Simulation summary

C3 Ta4 Zr2 (P3m1); r2SCAN; average volume per atom 14.8 Å^3/atom